{"formula": "CaMgNi10", "sg": "Pmmm", "xc": "r2SCAN meta-GGA", "formation energy [eV/atom]": -0.03}
{"formula": "Ag4Sn3Te8", "sg": "R-3m", "xc": "r²SCAN+rVV10", "states at the Fermi level per eV per atom of its element (Ag 4d)": 0.13, "states at the Fermi level per eV per atom of its element (Sn 5s)": 0.21, "states at the Fermi level per eV per atom of its element (Sn 5p)": 0.027, "states at the Fermi level per eV per atom of its element (Te 5s)": 0.007, "states at the Fermi level per eV per atom of its element (Te 5p)": 0.46}
{"formula": "CuPO3", "sg": "C2/m", "xc": "r2SCAN meta-GGA", "hole mass (along b) [m_e]": 3.1, "hole mass (at 9° from [10−1]) [m_e]": 22}
{"formula": "Sr2YCu2MnO7", "sg": "Ima2", "xc": "r²SCAN+U", "site moments (Mn) [μB]": 3.23}
{"formula": "Sr2Ru2GeN", "sg": "Immm", "xc": "r2SCAN meta-GGA", "mean Bader charge (Sr) [e]": 1.38, "mean Bader charge (Ru) [e]": -0.51, "mean Bader charge (Ge) [e]": -0.40, "mean Bader charge (N) [e]": -1.34}
{"formula": "Au5Bi", "sg": "Cmmm", "xc": "r2SCAN meta-GGA", "electrons per atom (filled shells, Au 5d)": 9.7, "band centre from the Fermi level (filled shells, Au 5d) [eV]": -4.31, "electrons per atom (filled shells, Bi 6s)": 2.0, "band centre from the Fermi level (filled shells, Bi 6s) [eV]": -11.02, "electrons per atom (filled shells, Bi 6p)": 3.3, "band centre from the Fermi level (filled shells, Bi 6p) [eV]": -4.17}
{"formula": "K3PaPu2Se6", "sg": "C2/m", "xc": "r²SCAN+rVV10", "states at Fermi level with spin-orbit coupling [per eV per atom]": 0.76}
{"formula": "C22H25NO5S", "sg": "P1", "xc": "r²SCAN+rVV10", "energy above hull [meV/atom]": 178, "cohesive energy [eV/atom]": 4.86, "density [g/cm³]": 1.40}
{"formula": "Nb5Ge3", "sg": "P63/mcm", "xc": "r2SCAN meta-GGA", "mean interband ε2 from 800 to 2500 nm": 45}
{"formula": "TiVMn2", "sg": "P4/mmm", "xc": "r2SCAN meta-GGA", "unscreened plasma energy of free electrons [eV]": 4.75, "least unscreened plasma energy over polarisations [eV]": 4.60, "lowest plasmon [eV]": 9.86, "sunlight absorbed by an opaque piece [%]": 44, "daylight through a 10 nm film [%]": 26, "width of hyperbolic range [eV]": 0.00}
{"formula": "YMnB", "sg": "P4/nmm", "xc": "r²SCAN+rVV10", "permittivity at 633 nm (ε1)": 1.1, "permittivity at 633 nm (ε2)": 13}
{"formula": "Rh3Ir2Cu", "sg": "P4/mmm", "xc": "r2SCAN meta-GGA", "mean interband ε2 from 800 to 2500 nm": 88}